DFT results

(100)-oriented ordered InP$_{0.8}$As$_{0.2}$ surface (space group No. 44), t$_{film}$ = 4.2 Å by RPBE => electron affinity 3.21 eV
ordered Si$_{0.5}$Ge$_{0.5}$O$_{2}$ (space group No. 20) by revPBE (remark: doubtful: it includes the strain energy of another functional's geometry) => formation energy -1.84 eV/atom
(110)-oriented W$_{2}$Mo surface (space group No. 12), t$_{film}$ = 9.0 Å by PBEsol => density of states within about 0.2 eV of the Fermi level 0.820 states/eV per atom
ordered Cs$_{0.5}$Rb$_{0.5}$O$_{3}$Cl (space group No. 160), selenium-for-chlorine substitution (site 2 of 2), 1-in-6 replacement by PBE => net spin moment of the cell 1 μB, largest spin moment on one atom 0.145 μB
(100)-oriented Si$_{2}$CGe surface (space group No. 31), t$_{film}$ = 10.1 Å by PBEsol => electron affinity 4.63 eV
B2 ScCu by PW91 => density of states within about 0.4 eV of the Fermi level 0.823 states/eV per atom
NbSiC$_{2}$ (space group No. 156) by PBE (remark: without LO-TO splitting) => highest zone-center phonon frequency 700 cm-1
La2Au3Sb (space group Pmm2), neutral Au vacancy (next to 1 Au and 2 Sb), under +1% of biaxial strain in the (001) plane (on the ordered crystal's own axes), 24-atom cell by PBE => density of states within about 0.4 eV of the Fermi level 0.649 states/eV per atom